{"formula": "W2SiGe", "sg": "Pmmm", "xc": "PET-OMAD-S (machine-learned potential)", "formation energy [eV atom⁻¹]": 0.29}
{"formula": "HfGe3Zr4N2", "sg": "Fmmm", "xc": "GGA-PBEsol", "K_0 [GPa]": 118}
{"formula": "ScZrTi2P2", "sg": "I4mm", "xc": "GGA-PBEsol", "average volume per atom [Å³ per atom]": 16.0}
{"formula": "Hf2Si (dihafnium silicide)", "sg": "P6_3/mmc", "xc": "DFT-LDA", "mean density of states in a window of roughly ±0.2 eV centred on E_F [states/eV per atom]": 0.432}
{"formula": "Zn2Hg2MgS5", "sg": "R3m", "xc": "r²SCAN", "remark": "without LO-TO splitting", "maximum zone-center phonon frequency (no LO-TO splitting) [cm⁻¹]": 382}
{"formula": "InGa4AlP6", "sg": "P3m1", "xc": "r²SCAN", "orientationally averaged effective hole mass (harmonic average) [m_0]": 0.330}
{"formula": "RuNa2Br6", "sg": "Fm-3m", "xc": "SevenNet-l3i5 (machine-learned potential)", "average volume per atom [Å³ per atom]": 29.9}
{"formula": "Al3Ga5N8", "sg": "R3m", "xc": "HSE", "calculated energy gap [eV]": 3.46}